{"compound": "Ruddlesden-Popper Sr2ZrO4", "space_group": "I4/mmm", "system": "-0.8% uniaxial strain along [001]", "method": "PBEsol", "remark": "doubtful", "electron band mass [m0]": 0.52}
{"compound": "HfTiO4 (hafnium titanate)", "space_group": "Pc", "system": "with the lattice vectors of HfZrO4", "method": "r2SCAN", "remark": "doubtful", "electron band mass [m0]": 2.81}
{"compound": "Al2LuYO6", "space_group": "P-3m1", "system": "-0.8% isotropic strain within the (10-10) plane", "method": "PBE", "electron band mass [m0]": 0.38}
{"compound": "Zn3SSeTe", "space_group": "P3m1", "system": "-3% biaxial strain in the (11-20) plane", "method": "PBE", "electron band mass [m0]": 0.11}
{"compound": "Sc2Ge2Te5", "space_group": "P-3m1", "method": "GLLB-SC", "electron band mass [m0]": 0.49}
{"compound": "TiHfPb2O6", "space_group": "P4mm", "method": "WC", "remark": "doubtful", "electron band mass [m0]": 0.96}
{"compound": "Mg3Cd5S7Se", "space_group": "R3m", "method": "PBE", "electron band mass [m0]": 0.18}
{"compound": "Sn2RbAs3O12", "space_group": "R-3", "system": "with the lattice vectors of RbSn2P3O12", "method": "PBEsol", "electron band mass [m0]": 0.41}
{"compound": "Al2Ga5InSe8", "space_group": "P3m1", "system": "(0001) plane strained biaxially by +3%, remaining dimensions unchanged", "method": "PBE+D3(BJ)", "electron band mass [m0]": 0.10}
{"compound": "Sc2O3 (scandia)", "space_group": "R-3c", "system": "pressure: 6 GPa", "method": "PBEsol", "electron band mass [m0]": 1.61}
{"compound": "Pb3SSeTe", "space_group": "Cm", "method": "RPBE", "remark": "doubtful", "electron band mass [m0]": 0.25}
{"compound": "TaNbV2O10", "space_group": "Amm2", "system": "+2% biaxial strain in the (001) plane", "method": "PW91", "remark": "doubtful", "electron band mass [m0]": 1.15}